First-principles data

Calculations on tetragonal BeS₅Zn₄ (I4̄m2, tetragonal) with DFT (r2SCAN) yield a κph,a (300 K, r2SCAN BTE) of 21.37 W/m·K, a component of the lattice thermal conductivity tensor along b at 300 K (DFT-r2SCAN, BTE) of 21.37 W/m·K, a r2SCAN BTE lattice thermal conductivity along c at 300 K of 15.85 W/m·K, a MFP below which phonons contribute 50% of κ_lat at 300 K (r²SCAN, BTE) of 231.2 nm, an isotropic average of the lattice thermal conductivity tensor at 300 K without isotopic disorder (phonon Boltzmann equation, r2SCAN meta-GGA) of 20.66 W/m·K and a four-phonon scattering rate of heat-carrying phonons normalized to their total rate at 300 K (Boltzmann equation, r2SCAN functional) of 12.3 %.
Calculations on monoclinic Al₂InP₃ (Cc, monoclinic) with r2SCAN+rVV10 yield a κph,a (300 K, r2SCAN BTE) of 25.34 W/m·K, a component of the lattice thermal conductivity tensor along b at 300 K (DFT-r2SCAN, BTE) of 21.52 W/m·K, a r2SCAN BTE lattice thermal conductivity along c at 300 K of 26.00 W/m·K, a MFP below which phonons contribute 50% of κ_lat at 300 K (r²SCAN, BTE) of 551.3 nm, an isotropic average of the lattice thermal conductivity tensor at 300 K without isotopic disorder (phonon Boltzmann equation, r2SCAN meta-GGA) of 24.31 W/m·K and a four-phonon scattering rate of heat-carrying phonons normalized to their total rate at 300 K (Boltzmann equation, r2SCAN functional) of 6.1 %.
With r2SCAN+rVV10, we obtain for rhombohedral Ag₃P₂Rb₃ (R3̄m, rhombohedral) a κph,a (300 K, r2SCAN BTE) of 0.92 W/m·K, a component of the lattice thermal conductivity tensor along b at 300 K (DFT-r2SCAN, BTE) of 0.92 W/m·K, a r2SCAN BTE lattice thermal conductivity along c at 300 K of 0.84 W/m·K, a MFP below which phonons contribute 50% of κ_lat at 300 K (r²SCAN, BTE) of 10.4 nm, an isotropic average of the lattice thermal conductivity tensor at 300 K without isotopic disorder (phonon Boltzmann equation, r2SCAN meta-GGA) of 0.90 W/m·K and a four-phonon scattering rate of heat-carrying phonons normalized to their total rate at 300 K (Boltzmann equation, r2SCAN functional) of 21.8 %.
Calculations on tetragonal K₂MgSnTe₄ (I4̄2m, tetragonal) with r2SCAN+rVV10 yield a κph,a (300 K, r2SCAN BTE) of 0.90 W/m·K, a component of the lattice thermal conductivity tensor along b at 300 K (DFT-r2SCAN, BTE) of 0.90 W/m·K, a r2SCAN BTE lattice thermal conductivity along c at 300 K of 2.00 W/m·K, a MFP below which phonons contribute 50% of κ_lat at 300 K (r²SCAN, BTE) of 20.7 nm, an isotropic average of the lattice thermal conductivity tensor at 300 K without isotopic disorder (phonon Boltzmann equation, r2SCAN meta-GGA) of 1.30 W/m·K and a four-phonon scattering rate of heat-carrying phonons normalized to their total rate at 300 K (Boltzmann equation, r2SCAN functional) of 10.8 %.
Calculations on MgGa2SnAs4 (I-42m) with r2SCAN+rVV10 yield a κph,a (300 K, r2SCAN BTE) of 16.33 W/m·K, a component of the lattice thermal conductivity tensor along b at 300 K (DFT-r2SCAN, BTE) of 16.33 W/m·K, a r2SCAN BTE lattice thermal conductivity along c at 300 K of 15.33 W/m·K, a MFP below which phonons contribute 50% of κ_lat at 300 K (r²SCAN, BTE) of 236.2 nm, an isotropic average of the lattice thermal conductivity tensor at 300 K without isotopic disorder (phonon Boltzmann equation, r2SCAN meta-GGA) of 16.32 W/m·K and a four-phonon scattering rate of heat-carrying phonons normalized to their total rate at 300 K (Boltzmann equation, r2SCAN functional) of 10.3 %.
With DFT (r2SCAN), we obtain for trigonal O₉Ta₂Zn₄ (P3̄c1, trigonal) a κph,a (300 K, r2SCAN BTE) of 2.91 W/m·K, a component of the lattice thermal conductivity tensor along b at 300 K (DFT-r2SCAN, BTE) of 2.91 W/m·K, a r2SCAN BTE lattice thermal conductivity along c at 300 K of 3.10 W/m·K, a MFP below which phonons contribute 50% of κ_lat at 300 K (r²SCAN, BTE) of 23.1 nm, an isotropic average of the lattice thermal conductivity tensor at 300 K without isotopic disorder (phonon Boltzmann equation, r2SCAN meta-GGA) of 3.01 W/m·K and a four-phonon scattering rate of heat-carrying phonons normalized to their total rate at 300 K (Boltzmann equation, r2SCAN functional) of 14.1 %.
With DFT (r2SCAN), we obtain for monoclinic GeO₅Sc₂ (P2₁/c, monoclinic) a κph,a (300 K, r2SCAN BTE) of 1.95 W/m·K, a component of the lattice thermal conductivity tensor along b at 300 K (DFT-r2SCAN, BTE) of 2.19 W/m·K, a r2SCAN BTE lattice thermal conductivity along c at 300 K of 2.22 W/m·K, a MFP below which phonons contribute 50% of κ_lat at 300 K (r²SCAN, BTE) of 7.0 nm, an isotropic average of the lattice thermal conductivity tensor at 300 K without isotopic disorder (phonon Boltzmann equation, r2SCAN meta-GGA) of 2.12 W/m·K and a four-phonon scattering rate of heat-carrying phonons normalized to their total rate at 300 K (Boltzmann equation, r2SCAN functional) of 17.1 %.
Calculations on tetragonal CdMg₂Se₄Zn (I4̄2m, tetragonal) with DFT (r2SCAN) yield a κph,a (300 K, r2SCAN BTE) of 8.12 W/m·K, a component of the lattice thermal conductivity tensor along b at 300 K (DFT-r2SCAN, BTE) of 8.12 W/m·K, a r2SCAN BTE lattice thermal conductivity along c at 300 K of 6.60 W/m·K, a MFP below which phonons contribute 50% of κ_lat at 300 K (r²SCAN, BTE) of 119.6 nm, an isotropic average of the lattice thermal conductivity tensor at 300 K without isotopic disorder (phonon Boltzmann equation, r2SCAN meta-GGA) of 7.91 W/m·K and a four-phonon scattering rate of heat-carrying phonons normalized to their total rate at 300 K (Boltzmann equation, r2SCAN functional) of 16.0 %.
Calculations on Ti3O3N2 (Cmcm) with DFT (r2SCAN) yield a κph,a (300 K, r2SCAN BTE) of 10.50 W/m·K, a component of the lattice thermal conductivity tensor along b at 300 K (DFT-r2SCAN, BTE) of 8.81 W/m·K, a r2SCAN BTE lattice thermal conductivity along c at 300 K of 10.77 W/m·K, a MFP below which phonons contribute 50% of κ_lat at 300 K (r²SCAN, BTE) of 56.2 nm, an isotropic average of the lattice thermal conductivity tensor at 300 K without isotopic disorder (phonon Boltzmann equation, r2SCAN meta-GGA) of 10.06 W/m·K and a four-phonon scattering rate of heat-carrying phonons normalized to their total rate at 300 K (Boltzmann equation, r2SCAN functional) of 7.3 %.
With DFT (r2SCAN), we obtain for monoclinic BaGeS₃ (P2₁/c, monoclinic) a κph,a (300 K, r2SCAN BTE) of 0.53 W/m·K, a component of the lattice thermal conductivity tensor along b at 300 K (DFT-r2SCAN, BTE) of 0.53 W/m·K, a r2SCAN BTE lattice thermal conductivity along c at 300 K of 0.48 W/m·K, a MFP below which phonons contribute 50% of κ_lat at 300 K (r²SCAN, BTE) of 20.3 nm, an isotropic average of the lattice thermal conductivity tensor at 300 K without isotopic disorder (phonon Boltzmann equation, r2SCAN meta-GGA) of 0.51 W/m·K and a four-phonon scattering rate of heat-carrying phonons normalized to their total rate at 300 K (Boltzmann equation, r2SCAN functional) of 19.7 %.
With DFT (r2SCAN), we obtain for orthorhombic As₂Ca₂Cd (Cmc2₁, orthorhombic) a κph,a (300 K, r2SCAN BTE) of 2.50 W/m·K, a component of the lattice thermal conductivity tensor along b at 300 K (DFT-r2SCAN, BTE) of 1.51 W/m·K, a r2SCAN BTE lattice thermal conductivity along c at 300 K of 1.71 W/m·K, a MFP below which phonons contribute 50% of κ_lat at 300 K (r²SCAN, BTE) of 35.5 nm, an isotropic average of the lattice thermal conductivity tensor at 300 K without isotopic disorder (phonon Boltzmann equation, r2SCAN meta-GGA) of 1.92 W/m·K and a four-phonon scattering rate of heat-carrying phonons normalized to their total rate at 300 K (Boltzmann equation, r2SCAN functional) of 5.0 %.
Calculations on Gd6WO12 (R-3) with DFT (r2SCAN) (remark: without scattering by spins) yield a κph,a (300 K, r2SCAN BTE) of 3.64 W/m·K, a component of the lattice thermal conductivity tensor along b at 300 K (DFT-r2SCAN, BTE) of 3.64 W/m·K, a r2SCAN BTE lattice thermal conductivity along c at 300 K of 4.68 W/m·K, an isotropic average of the lattice thermal conductivity tensor at 300 K without isotopic disorder (phonon Boltzmann equation, r2SCAN meta-GGA) of 4.00 W/m·K and a κL along the highest-κ direction at 300 K (r2SCAN, BTE) of 4.68 W/m·K.
Calculations on wurtzite-derived Mg₂N₃P with DFT (r2SCAN) yield a κph,a (300 K, r2SCAN BTE) of 22.15 W/m·K, a component of the lattice thermal conductivity tensor along b at 300 K (DFT-r2SCAN, BTE) of 28.21 W/m·K, a r2SCAN BTE lattice thermal conductivity along c at 300 K of 30.62 W/m·K, a MFP below which phonons contribute 50% of κ_lat at 300 K (r²SCAN, BTE) of 95.2 nm, an isotropic average of the lattice thermal conductivity tensor at 300 K without isotopic disorder (phonon Boltzmann equation, r2SCAN meta-GGA) of 27.68 W/m·K and a four-phonon scattering rate of heat-carrying phonons normalized to their total rate at 300 K (Boltzmann equation, r2SCAN functional) of 7.9 %.
Calculations on rhombohedral Ba₂Hf₇O₁₆ (R3̄, rhombohedral) with DFT (r2SCAN) yield a κph,a (300 K, r2SCAN BTE) of 3.93 W/m·K, a component of the lattice thermal conductivity tensor along b at 300 K (DFT-r2SCAN, BTE) of 3.93 W/m·K, a r2SCAN BTE lattice thermal conductivity along c at 300 K of 6.15 W/m·K, a MFP below which phonons contribute 50% of κ_lat at 300 K (r²SCAN, BTE) of 30.5 nm, an isotropic average of the lattice thermal conductivity tensor at 300 K without isotopic disorder (phonon Boltzmann equation, r2SCAN meta-GGA) of 4.68 W/m·K and a four-phonon scattering rate of heat-carrying phonons normalized to their total rate at 300 K (Boltzmann equation, r2SCAN functional) of 7.0 %.
With r2SCAN+rVV10, we obtain for tetragonal AgHg₂InTe₄ (I4̄2m, tetragonal) (remark: without scattering by electrons) a κph,a (300 K, r2SCAN BTE) of 0.68 W/m·K, a component of the lattice thermal conductivity tensor along b at 300 K (DFT-r2SCAN, BTE) of 0.68 W/m·K, a r2SCAN BTE lattice thermal conductivity along c at 300 K of 0.56 W/m·K, an isotropic average of the lattice thermal conductivity tensor at 300 K without isotopic disorder (phonon Boltzmann equation, r2SCAN meta-GGA) of 0.64 W/m·K and a κL along the highest-κ direction at 300 K (r2SCAN, BTE) of 0.68 W/m·K.
With r2SCAN+rVV10, we obtain for MgBeGe2As4 (I-4) a κph,a (300 K, r2SCAN BTE) of 24.33 W/m·K, a component of the lattice thermal conductivity tensor along b at 300 K (DFT-r2SCAN, BTE) of 24.33 W/m·K, a r2SCAN BTE lattice thermal conductivity along c at 300 K of 22.54 W/m·K, a MFP below which phonons contribute 50% of κ_lat at 300 K (r²SCAN, BTE) of 373.6 nm, an isotropic average of the lattice thermal conductivity tensor at 300 K without isotopic disorder (phonon Boltzmann equation, r2SCAN meta-GGA) of 24.30 W/m·K and a four-phonon scattering rate of heat-carrying phonons normalized to their total rate at 300 K (Boltzmann equation, r2SCAN functional) of 9.0 %.
Calculations on rhombohedral SSe₃Zn₄ (R3m, rhombohedral) with r2SCAN+rVV10 yield a κph,a (300 K, r2SCAN BTE) of 16.94 W/m·K, a component of the lattice thermal conductivity tensor along b at 300 K (DFT-r2SCAN, BTE) of 16.94 W/m·K, a r2SCAN BTE lattice thermal conductivity along c at 300 K of 15.27 W/m·K, a MFP below which phonons contribute 50% of κ_lat at 300 K (r²SCAN, BTE) of 240.1 nm, an isotropic average of the lattice thermal conductivity tensor at 300 K without isotopic disorder (phonon Boltzmann equation, r2SCAN meta-GGA) of 17.07 W/m·K and a four-phonon scattering rate of heat-carrying phonons normalized to their total rate at 300 K (Boltzmann equation, r2SCAN functional) of 16.0 %.
With DFT (r2SCAN), we obtain for Sr3GeN3 (R-3) a κph,a (300 K, r2SCAN BTE) of 4.94 W/m·K, a component of the lattice thermal conductivity tensor along b at 300 K (DFT-r2SCAN, BTE) of 4.94 W/m·K, a r2SCAN BTE lattice thermal conductivity along c at 300 K of 4.39 W/m·K, a MFP below which phonons contribute 50% of κ_lat at 300 K (r²SCAN, BTE) of 57.1 nm, an isotropic average of the lattice thermal conductivity tensor at 300 K without isotopic disorder (phonon Boltzmann equation, r2SCAN meta-GGA) of 4.78 W/m·K and a four-phonon scattering rate of heat-carrying phonons normalized to their total rate at 300 K (Boltzmann equation, r2SCAN functional) of 4.3 %.
With r2SCAN+rVV10, we obtain for monoclinic CdCu₂S₃SeSn (Cm, monoclinic) a κph,a (300 K, r2SCAN BTE) of 5.66 W/m·K, a component of the lattice thermal conductivity tensor along b at 300 K (DFT-r2SCAN, BTE) of 4.92 W/m·K, a r2SCAN BTE lattice thermal conductivity along c at 300 K of 4.77 W/m·K, a MFP below which phonons contribute 50% of κ_lat at 300 K (r²SCAN, BTE) of 143.4 nm, an isotropic average of the lattice thermal conductivity tensor at 300 K without isotopic disorder (phonon Boltzmann equation, r2SCAN meta-GGA) of 5.05 W/m·K and a four-phonon contribution to the total scattering rate of heat-carrying phonons at 300 K (dispersion-corrected r2SCAN) of 21.4 %.
With DFT (r2SCAN), we obtain for orthorhombic BaLu₂O₄ (Pnma, orthorhombic) a κph,a (300 K, r2SCAN BTE) of 5.32 W/m·K, a component of the lattice thermal conductivity tensor along b at 300 K (DFT-r2SCAN, BTE) of 10.96 W/m·K, a r2SCAN BTE lattice thermal conductivity along c at 300 K of 4.69 W/m·K, a MFP below which phonons contribute 50% of κ_lat at 300 K (r²SCAN, BTE) of 40.5 nm, an isotropic average of the lattice thermal conductivity tensor at 300 K without isotopic disorder (phonon Boltzmann equation, r2SCAN meta-GGA) of 7.01 W/m·K and a four-phonon scattering rate of heat-carrying phonons normalized to their total rate at 300 K (Boltzmann equation, r2SCAN functional) of 4.5 %.
With DFT (r2SCAN), we obtain for monoclinic strontium gallogermanate (Sr₃Ga₂Ge₄O₁₄) (C2, monoclinic) a κph,a (300 K, r2SCAN BTE) of 1.80 W/m·K, a component of the lattice thermal conductivity tensor along b at 300 K (DFT-r2SCAN, BTE) of 1.49 W/m·K, a r2SCAN BTE lattice thermal conductivity along c at 300 K of 2.46 W/m·K, a MFP below which phonons contribute 50% of κ_lat at 300 K (r²SCAN, BTE) of 12.5 nm, an isotropic average of the lattice thermal conductivity tensor at 300 K without isotopic disorder (phonon Boltzmann equation, r2SCAN meta-GGA) of 1.92 W/m·K and a four-phonon scattering rate of heat-carrying phonons normalized to their total rate at 300 K (Boltzmann equation, r2SCAN functional) of 18.7 %.
With DFT (r2SCAN), we obtain for orthorhombic As₄K₂SiZn₃ (C222, orthorhombic) a κph,a (300 K, r2SCAN BTE) of 1.78 W/m·K, a component of the lattice thermal conductivity tensor along b at 300 K (DFT-r2SCAN, BTE) of 0.61 W/m·K, a r2SCAN BTE lattice thermal conductivity along c at 300 K of 1.71 W/m·K, a MFP below which phonons contribute 50% of κ_lat at 300 K (r²SCAN, BTE) of 11.6 nm, an isotropic average of the lattice thermal conductivity tensor at 300 K without isotopic disorder (phonon Boltzmann equation, r2SCAN meta-GGA) of 1.38 W/m·K and a four-phonon scattering rate of heat-carrying phonons normalized to their total rate at 300 K (Boltzmann equation, r2SCAN functional) of 12.3 %.
With r2SCAN+rVV10, we obtain for tetragonal BiIn₂P (I4̄2d, tetragonal) (remark: without scattering by electrons) a κph,a (300 K, r2SCAN BTE) of 5.59 W/m·K, a component of the lattice thermal conductivity tensor along b at 300 K (DFT-r2SCAN, BTE) of 5.59 W/m·K, a r2SCAN BTE lattice thermal conductivity along c at 300 K of 4.82 W/m·K, an isotropic average of the lattice thermal conductivity tensor at 300 K without isotopic disorder (phonon Boltzmann equation, r2SCAN meta-GGA) of 5.33 W/m·K and a κL along the highest-κ direction at 300 K (r2SCAN, BTE) of 5.59 W/m·K.
With DFT (r2SCAN), we obtain for rhombohedral La₆O₁₂U (R3̄, rhombohedral) a κph,a (300 K, r2SCAN BTE) of 4.13 W/m·K, a component of the lattice thermal conductivity tensor along b at 300 K (DFT-r2SCAN, BTE) of 4.13 W/m·K, a r2SCAN BTE lattice thermal conductivity along c at 300 K of 5.01 W/m·K, a MFP below which phonons contribute 50% of κ_lat at 300 K (r²SCAN, BTE) of 44.4 nm, an isotropic average of the lattice thermal conductivity tensor at 300 K without isotopic disorder (phonon Boltzmann equation, r2SCAN meta-GGA) of 4.42 W/m·K and a four-phonon scattering rate of heat-carrying phonons normalized to their total rate at 300 K (Boltzmann equation, r2SCAN functional) of 5.4 %.